Calculations on O incorporated on the Cl sublattice in AgCl₆CoRb₂ (Fm-3m, cubic) (1 in 24) with r²SCAN (remark: doubtful: the run may have ended in a false, metastable or unconverged electronic or spin state) yield a ΔE_sub of 0.77 eV.
Calculations on At₄MgSn (C2/m, monoclinic) with rVV10 yield a direction-averaged hole mass m_h (harmonic mean) of 0.500 m₀, a polycrystalline shear modulus in the Voigt-Reuss-Hill approximation of 8.43 GPa, an E_Hill of 21.93 GPa and a polycrystalline Poisson's ratio ν (Hill average) of 0.301.